With r2SCAN meta-GGA, we obtain for ordered Mg₀.₅Zn₀.₅O (space group I4₁/amd) an electronic permittivity by r2SCAN of 3.83. Calculations on (AsH3)(H2S)7(As4S4)4 (space group P1) with r2SCAN meta-GGA yield an electronic permittivity by r2SCAN of 4.50. With r2SCAN meta-GGA, we obtain for Zn₃Ga₂N₄ (space group P6₃/mmc) an electronic permittivity by r2SCAN of 7.92. With r2SCAN meta-GGA, we obtain for BaSr(O2)2 (space group C2/m) an electronic permittivity by r2SCAN of 3.27. With r2SCAN meta-GGA, we obtain for gallium sesquisulfide (space group Cmc2₁) an electronic permittivity by r2SCAN of 5.61. In the lab, Ga2S3 (γ, F-43m) shows an electronic permittivity of 5.8 (298 K, infrared reflectivity). With r2SCAN meta-GGA, we obtain for LuHf₂O₅I (space group P2₁/c) an electronic permittivity by r2SCAN of 4.52. Calculations on MgTiN₂ (space group R3̄m) with r2SCAN meta-GGA yield an electronic permittivity by r2SCAN of 9.98. Calculations on Si₃As₂H₆ (space group I2₁3) with r2SCAN meta-GGA yield an electronic permittivity by r2SCAN of 2.82. With r2SCAN meta-GGA, we obtain for cubic rubidium antimonide an electronic permittivity by r2SCAN of 5.89. Calculations on KCuSe (space group P6₃/mmc) with r2SCAN meta-GGA yield an electronic permittivity by r2SCAN of 6.73. With r2SCAN meta-GGA, we obtain for TlGa₂(BO₃)₃ (space group P3̄c1) an electronic permittivity by r2SCAN of 3.79. Calculations on K₂Zn₃H₈ (space group P2₁/c) with r2SCAN meta-GGA yield an electronic permittivity by r2SCAN of 3.06. With r2SCAN meta-GGA, we obtain for CdZn3O4 (space group P21) an electronic permittivity by r2SCAN of 4.93. With r2SCAN meta-GGA, we obtain for Lu₂HfO₄Se (space group R3̄m) an electronic permittivity by r2SCAN of 5.21. Calculations on Ba₉Hg₂Se₉ (space group I4/mmm) with r2SCAN meta-GGA yield an electronic permittivity by r2SCAN of 5.65. With r2SCAN meta-GGA, we obtain for Cd₂SF₂ (space group P3̄m1) an electronic permittivity by r2SCAN of 4.85.